Crystal	Space group	Case	Theory	Remark	Result
ordered In0.75Al0.25As	P-43m	Ta in an interstitial position, chemically ordered alloy	DD-RSH-CAM	this charge state isn't settled	distance from the Ta atom to its nearest neighbour, Al (charge +1) 2.79 Å
zinc-blende AlAs	F-43m	interstitial Ta	DD-RSH-CAM	-	distance from the Ta atom to its nearest neighbour, Al (charge +2) 2.67 Å; distance from the Ta atom to its nearest neighbour, Al (charge +1) 2.56 Å; distance from the Ta atom to its nearest neighbour, Al (charge 0) 2.55 Å; distance from the Ta atom to its nearest neighbour, Al (charge -1) 2.54 Å